Simulation summary

- monoclinic Ho1 Na2 Pm1 Se4 in P2/m, monoclinic: r2SCAN+rVV10 cell volume per atom 25.6 Å3/atom